Compound	Space group	Theory	Result
CrZr3Te8	R-3m	r2SCAN+rVV10	barycentre of the filled part of the Te 5p band referenced to the Fermi energy -2.30 eV
Pu3GeC	P63/mmc	r²SCAN	barycentre of the filled part of the Ge 4p band referenced to the Fermi energy -1.91 eV; carbon 2p occupation number per atom 2.8; barycentre of the filled part of the C 2p band referenced to the Fermi energy -3.00 eV
Zr2Ti4C3Sb3	C2/c	r²SCAN	barycentre of the filled part of the Sb 5s band referenced to the Fermi energy -10.07 eV; antimony 5p occupation number per atom 3.5; barycentre of the filled part of the Sb 5p band referenced to the Fermi energy -3.78 eV
Ga3Bi	P4mm	r²SCAN	barycentre of the filled part of the Bi 6p band referenced to the Fermi energy -2.91 eV
LaNiAs2	I-4m2	r²SCAN	barycentre of the filled part of the As 4s band referenced to the Fermi energy -10.92 eV; arsenic 4p occupation number per atom 3.6; barycentre of the filled part of the As 4p band referenced to the Fermi energy -3.12 eV
Y2NiAs2	P63/mmc	r²SCAN	barycentre of the filled part of the As 4p band referenced to the Fermi energy -3.22 eV
La4SiAs2Se	P2/m	r2SCAN+rVV10	barycentre of the filled part of the As 4s band referenced to the Fermi energy -9.91 eV; arsenic 4p occupation number per atom 3.8; barycentre of the filled part of the As 4p band referenced to the Fermi energy -1.96 eV; selenium 4p occupation number per atom 4.6; barycentre of the filled part of the Se 4p band referenced to the Fermi energy -3.57 eV
Y4Bi2SbAs	P2/m	r2SCAN+rVV10	barycentre of the filled part of the Sb 5s band referenced to the Fermi energy -9.36 eV; antimony 5p occupation number per atom 3.9; barycentre of the filled part of the Sb 5p band referenced to the Fermi energy -2.48 eV; arsenic 4s occupation number per atom 1.6; barycentre of the filled part of the As 4s band referenced to the Fermi energy -10.65 eV; arsenic 4p occupation number per atom 4.0
La2Ni4GeAs3	P-4m2	r²SCAN	barycentre of the filled part of the As 4p band referenced to the Fermi energy -4.04 eV
YSc6Te8	Fm-3m	r2SCAN+rVV10	barycentre of the filled part of the Te 5p band referenced to the Fermi energy -4.18 eV
tetragonal InTe	I4/mcm	r2SCAN+rVV10	barycentre of the filled part of the Te 5p band referenced to the Fermi energy -3.05 eV
La2ZnP4	P-4m2	r²SCAN	barycentre of the filled part of the P 3p band referenced to the Fermi energy -2.22 eV
Y2Ni3CuP4	P-4m2	r²SCAN	barycentre of the filled part of the P 3p band referenced to the Fermi energy -4.88 eV
AgZrTiS4	Imm2	r²SCAN	barycentre of the filled part of the S 3p band referenced to the Fermi energy -4.07 eV
Ba2In3Bi2	C2/m	r2SCAN+rVV10	barycentre of the filled part of the Bi 6s band referenced to the Fermi energy -10.92 eV; bismuth 6p occupation number per atom 3.8; barycentre of the filled part of the Bi 6p band referenced to the Fermi energy -2.32 eV
EuMg5As4	P-3m1	r²SCAN	barycentre of the filled part of the As 4p band referenced to the Fermi energy -3.30 eV